Calculated properties

We ran DFT-r2SCAN on a C dangling bond with three Si neighbors and an added H atom near the 4H-SiC(0001)/Al2O3 interface (4H-SiC(000-1) C-face/Al2O3, interface no. 2, 1.0 Å on the semiconductor side) (remark: one site in one model; a lower structure may be missing; a lower state of another sort isn't counted; the same calculation in HSE06 missed its lab check) and found that its passivation energy (negative if exothermic) relative to molecular H2, for EF at the 4H-SiC mid-gap is -1.60 eV.
We ran HSE06 on r2SCAN geometries on an In atom (bonded to 5 O; 3.96 Å from the defect) at an O vacancy holding one H (charge +1; as H on metal; the missing O was bonded to 2 In, 1 Ga and 1 Zn; nearest metals Ga at 1.7 Å, In at 2.2 Å, In at 2.5 Å, Zn at 2.5 Å and Ga at 3.2 Å) in amorphous 2:1:3 indium-gallium-zinc oxide (remark: such values missed their lab check, which had only other elements; a learned potential made the glass) and found that its ¹¹⁵In nuclear quadrupole coupling constant (C_Q) is 300 MHz.